Computed values

Formula, Case, Functional, Remark, "Infrared intensity (per cell, field normal to the surface) [km/mol]"
amorphous SiO2 with 4.1 OH per nm², "band of the rock of CH3 bonded to N (mixed with the antisymmetric deformation of CH3 bonded to N; the highest in wavenumber of 3 such; one mode per cell) at the reacting site before the step O-H* + (O)2Hf(C5H5)(NMe2)* → (O)3Hf(C5H5)* + HNMe2 (earlier: HfCp(NMe2)3 binds at O-H and loses NMe2 as HNMe2, then the grafted group loses NMe2 as HNMe2 to another O-H), 1.5 nm² cell", r2SCAN+rVV10, "not checked against measurements; one small patch, and a learned potential made the glass", 0.8
clean Ru(0001), "band of the C-H stretch of CH3 bonded to C (the lower in wavenumber of 2 such; one mode per cell) at the reacting site after the step AlMe2(OiPr) → AlMe(OiPr)* + Me*, in-plane cell area of 1.0 nm²", r2SCAN+rVV10, not checked against measurements; the product may have lower forms, 22